Simulation summary

beta-carborundum, As interstitial migration, path: the lowest for long-range travel, charge +1 / r2SCAN meta-GGA (remark: a change of spin could lower the barrier; a rival form or path lies close; not checked against measurements) / lowest eigenvalue of the saddle-point elastic dipole tensor relative to the orientation-averaged ground state (positive for lattice expansion): -21.2 eV / intermediate principal value of the saddle-point elastic dipole tensor relative to the orientation-averaged ground state (positive = expansive): -16.6 eV / largest principal value of the saddle-point elastic dipole tensor relative to the orientationally averaged ground-state dipole tensor (positive for lattice expansion): 11.3 eV